[LAK] TaWMo₂ (No. 225), Ag-for-Mo substitution, 1/16 substitution: density of electronic states g(E) within roughly 0.4 eV on either side of the Fermi level = 0.505 states/eV per atom
[PBEsol] TiNbCN (No. 156), (112̄0) surface, film thickness 5.9 Å: surface energy per unit area = 2.65 J m-2